Computed values

When a Ga atom (bonded to 4 O; 2.34 Å from the defect) at interstitial H (charge +1; as a hydroxyl; nearest metals Ga at 2.3 Å, Zn at 2.6 Å, Zn at 2.6 Å, Ga at 3.1 Å and Zn at 3.1 Å) in amorphous Ga-Zn mixed oxide with a molar Ga-to-Zn ratio of 2:1 is calculated with LAK on r²SCAN geometries (remark: such values missed their lab check; a learned potential made the glass), the quadrupole coupling C_Q of ⁷¹Ga is -16.2 MHz.
When a surface As atom (bonded to 3 Ga, and to Ru of the adsorbate; 0.1 Å below the adsorbate-free surface's top heavy atom) beside intact adsorbed RuO4 on bare GaAs(110) (coverage 0.74 per nm²) is calculated with PBEsol ΔSCF on r²SCAN+rVV10 geometries (remark: its lab check passed, but had no case like this; partly dissociated, with a bond stretched by over 18%; a bond of the surface opens), the core-level As 3d5/2 binding-energy shift (relative to the substrate's own line) is 0.45 eV.
When the reaction WCl5 → WCl4* + Cl* (dissociative adsorption) on bare Cu(100) (1.01 nm² cell) is calculated with rev-vdW-DF2//r²SCAN+rVV10 (remark: not checked against measurements), the adsorption energy before reaction (negative if bound) is -2.46 eV, the reaction energy (from the separated reactants to the product) is -2.42 eV and the reaction energy (from the separated reactants to the product, at the best site found) is -2.81 eV.
When a Mg substitutional on Si next to a Mg substitutional on Si in 4H-SiC (P6$_3$mc, no. 186) (Si(k) and Si(k) sites, total magnetization 2 μ_B (q = -2) and 1 μ_B (q = -3)) is calculated with DFT (r2SCAN) (remark: the spin is unsure; the pair isn't bound at some charges; such barriers missed their lab check, and real ones can be far lower), the classical capture barrier from the configuration-coordinate curves (electron capture at charge -2) is 1.73 eV, the Marcus capture barrier (electron capture at charge -2) is 2.38 eV and the Marcus capture barrier (hole capture at charge -3) is 1.70 eV.
When vacancy-compensated Sr-doped Pca2₁ Hf$_{0.5}$Zr$_{0.5}$O$_2$, Sr on 3.12% of cation sites and vacancies on 1.56% of O sites ((001)-oriented film at 0% epitaxial strain, biaxial, one Zr$_{16}$Hf$_{15}$SrO$_{63}$ special quasirandom structure, uniform switching through the t-phase) is calculated with DFT (LDA) (remark: not checked against measurements), the switching barrier is 52.3 meV per formula unit, the energy of the reversed state relative to the start, with the dopants left in place is 27.1 meV per formula unit and the spontaneous polarization (half the charge switched along c) is 50.9 μC/cm².
When an O atom (neighbours Zn at 1.89 Å (which has 4 O), In at 2.01 Å (5 O), In at 2.12 Å (6 O)) in amorphous oxide with a metal composition of In:Ga:Zn = 1:4:1 (melt-quench model no. 5, without defects, 1 eV smearing, energy calibration from the experimental ZnO peak position) is calculated with r²SCAN with half a core hole (remark: such values missed their lab check; a learned potential made the glass), the onset of the O K-edge absorption (where the cross-section reaches 0.25 Mb) is 531.29 eV, the centroid of the O K-edge absorption (over 528 to 548 eV) is 538.62 eV, the peak energy of the O K-edge absorption (1st of 4 peaks) is 533.4 eV, the peak energy of the O K-edge absorption (2nd of 4 peaks) is 538.1 eV, the peak energy of the O K-edge absorption (3rd of 4 peaks) is 541.3 eV and the peak energy of the O K-edge absorption (4th of 4 peaks) is 546.6 eV.
When an Al substitutional on La next to a H interstitial in hexagonal La$_2$O$_3$ (P-3m1, no. 164) (charge 0, spin 1/2, about C1 symmetry, nucleus: La with 7 O at 2.33 to 2.80 Å and 1 H at 2.69 Å, with the most spin) is calculated with hybrid DFT (HSE06) (remark: this charge is never the stable one; the cell is far too small for this state), the net spin on the atom (in its Voronoi cell) is 0.138 electrons, the net s spin on the atom (in its PAW sphere) is 0.002 electrons, the net p spin on the atom (in its PAW sphere) is 0.006 electrons, the net d spin on the atom (in its PAW sphere) is 0.051 electrons and the net f spin on the atom (in its PAW sphere) is 0.012 electrons.
We ran DFT (LDA) on layered hexagonal AlN co-doped with 8.33 cat% Ca and 8.33 cat% Ti, held flat (on a wurtzite-phase (0001) template at +3% epitaxial strain, single quasirandom Al$_{40}$Ca$_4$Ti$_4$N$_{48}$ supercell) (remark: not checked against measurements) and found that its lattice constant a is 3.257 Å and its lattice constant c is 4.282 Å.